Calculated properties

Calculations on orthorhombic S8TaW3 in No. 44 with GFN1-xTB (tight binding) yield a lowest Γ-point phonon frequency excluding acoustic modes (imaginary reported as negative) of 20.89 cm^-1.
With PET-MAD-S 1.6 (machine-learned potential), we obtain for tetragonal ClCuINa in No. 123 a lowest Γ-point phonon frequency excluding acoustic modes (imaginary reported as negative) of -107.7 cm^-1.